Computed values

Formula & System & Method & Remark & ⁷¹Ga QCC (C_Q) [MHz] \\
\hline
amorphous Ga-Zn oxide (Ga:Zn = 2:1) & Ga atom (bonded to 5 O at 1.83 to 2.18 Å), defect-free, quenched sample 5 & LAK on r2SCAN geometries & such values missed their lab check; a learned potential made the glass; the sign means little, as η is near 1 & 18.7 \\